Compound & Symmetry & Case & Functional & Remark & Result \\
\hline
tetragonal Nd-Zn-Al compound NdZnAl$_{3}$ & I4mm & - & DFT (r2SCAN) & - & formation energy per atom -0.45 eV/atom \\
cubic Mg-Cd compound Mg$_{17}$Cd$_{12}$ & I$\bar{4}$3m & - & DFT (r2SCAN) & - & V/N 22.1 Å³/atom \\
orthorhombic copper chromium oxide (CuCrO$_{4}$) & Cmcm & - & DFT (r2SCAN) & - & V/N 11.6 Å³/atom \\
orthorhombic gallium aluminum phosphide (GaAl$_{4}$P$_{5}$) & Cmc2$_{1}$ & - & DFT (r2SCAN) & - & shear modulus of elasticity 51 GPa; modulus of elasticity 129 GPa \\
triclinic AuCd$_{16}$Ge$_{8}$Si$_{8}$P$_{31}$ & P1 & - & r2SCANh & - & formation energy per atom -0.22 eV/atom \\
rhombohedral YOF & - & - & a fit to the RPA's screening (on r2SCAN's bands) & - & screening wavenumber 1.46 Å⁻¹ \\
monoclinic NaYMnWO$_{6}$ & Pc & - & hybrid DFT (HSE06) & - & calculated smallest direct band-gap energy E$_{g}$,dir 3.29 eV; mass density 6.28 g cm⁻³; energy above the convex hull of competing phases 38 meV atom⁻¹ \\
Ta3TcS6 & P6322 & (0001) surface, slab: large & RPBE & - & H adsorption energy (RPBE) -0.50 eV; RPBE adsorption energy of OH -1.45 eV; E$_{ads}$(H) − E$_{ads}$(OH) (RPBE) 0.95 eV \\
La2CuCoO6 & P21/c & - & DFT (r2SCAN) & - & V/N 11.5 Å³/atom \\
CsScHf3N5 & R3m & no spin & r2SCAN+rVV10 & - & V/N 13.6 Å³/atom \\
rhombohedral sodium lead tungsten sulfide (NaPb$_{12}$WS$_{14}$) & R$\bar{3}$ & - & r2SCAN+rVV10 & the magnetic order is undecided & largest site-resolved magnetic moment 1.74 μB; saturation magnetic polarisation J$_{s}$ 0.05 T; energy change from FM to the most stable non-FM ordering 2 meV per magnetic atom \\
KRu4Ga2As2 & I4/mmm & - & r2SCAN+rVV10 & the magnetic order is undecided & magnetization M 0.15 μ_B/atom \\
CaW4Ru45Os6 & P-6m2 & - & DFT (r2SCAN) & - & V/N 13.8 Å³/atom \\
hexagonal cesium bismuth telluride (CsBiTe$_{2}$) & P6$_{3}$/mmc & (10$\bar{1}$3)-oriented surface & r2SCAN+rVV10 & - & ionization potential 4.20 eV \\
cubic BaGe$_{2}$Se$_{5}$ & Fd$\bar{3}$m & - & r2SCAN+rVV10 & - & shear modulus of elasticity 14 GPa; modulus of elasticity 36 GPa \\
double perovskite Sr$_{2}$AlTaO$_{6}$ & Fm$\bar{3}$m & - & a fit to the RPA's screening (on r2SCAN's bands) & - & screening wavenumber 1.47 Å⁻¹ \\
cubic Sr-Pd compound SrPd & Fm$\bar{3}$m & no spin & DFT (r2SCAN) & - & V/N 29.2 Å³/atom \\
trigonal Tl$_{2}$TeO$_{6}$ & P321 & - & DFT (r2SCAN) & - & shear modulus of elasticity 42 GPa; modulus of elasticity 113 GPa \\
monoclinic Bi$_{3}$SbS$_{6}$ & P2$_{1}$/m & - & r2SCAN+rVV10 & - & mass density 6.27 g cm⁻³; energy above the convex hull of competing phases 2 meV atom⁻¹; cohesive energy of the solid 3.31 eV/atom \\
tetragonal magnesium cadmium selenide (Mg$_{2}$Cd$_{3}$Se$_{5}$) & I$\bar{4}$m2 & - & hybrid DFT (HSE06) & - & calculated energy gap 2.25 eV \\
triclinic CuSb$_{31}$O$_{48}$ & P1 & - & r2SCANh & - & calculated energy gap 1.33 eV \\
trigonal Ir-Zn-Al compound Ir$_{2}$ZnAl$_{2}$ (01$\bar{1}$1) surface & P$\bar{3}$m1 & - & DFT (r2SCAN) & on (01−11), next to Ir & dissociative adsorption barrier of gas-phase CH$_{4}$ (r2SCAN) 0.86 eV; E$_{TS}$(CH$_{4}$ dissociation, r²SCAN) 0.86 eV; CH$_{4}$ dissociated-state energy with the fragments next to each other (r2SCAN meta-GGA) 0.43 eV \\
triclinic lanthanum copper manganese oxide (La$_{12}$Cu$_{11}$MnO$_{36}$) & P$\bar{1}$ & - & hybrid DFT (HSE06) & - & calculated energy gap 0.00 eV \\
cubic Ba$_{3}$LaRu$_{2}$Ta$_{2}$O$_{12}$ & Pn$\bar{3}$m & - & DFT (r2SCAN) & - & mass density 8.21 g cm⁻³; energy above the convex hull of competing phases 63 meV atom⁻¹; cohesive energy of the solid 6.43 eV/atom; N(E$_{F}$) 0.29 per eV per atom \\